LuNiP (space group F-43m), (110) face, t$_{film}$ = 4.1 Å
functional: DFT-PBEsol
surface energy σ: 1.50 J/m^2

TiO2 (space group Pnma), (001) surface, 18.0 Å film
functional: DFT-r2SCAN
E$_{vac}$ − E$_{CBM}$: 3.86 eV
experiment: TiO2 (phase not stated): electron affinity = 4 eV

Hf$_4$PtCd (space group C2/m), (100) face, t$_{film}$ = 11.5 Å
functional: DFT-r2SCAN
mean density of states in a window of roughly ±0.2 eV centred on E$_F$: 0.959 states/eV per atom

InGaSb$_2$ (space group P3m1), lead atom occupying an indium lattice site, 1 in every 9 substituted
functional: DFT-r2SCAN
calculated gap between the highest occupied and lowest unoccupied levels: 0.000 eV